Simulation summary

Crystal  Space group  Functional  IP [eV]
Sn₄SI₆(10-1) surface  C2/m  r²SCAN+rVV10  5.65